4H-silicon carbide, Mg–P complex (Mg_Si–P_C), 4H, charge state 0, S = 1/2, C(k) and Si(k) sites, approx. Cs symmetry by DD-PBE0 on HSE06 geometries => summed spin population Σρ(C) 0.87 electrons, summed spin population Σρ(Mg) 0.05 electrons, summed spin population Σρ(P) 0.03 electrons, summed spin population Σρ(Si) 0.05 electrons
monoclinic zirconium dioxide, C–Mg complex (C_O–Mg_Zr), charge state 0, S = 1, O site with 3 Zr neighbors at 2.09 Å on average, approximate C1 symmetry by DD-PBE0 on HSE06 geometries => summed spin population Σρ(C) 1.19 electrons, summed spin population Σρ(Mg) 0.02 electrons, summed spin population Σρ(O) 0.52 electrons, summed spin population Σρ(Zr) 0.27 electrons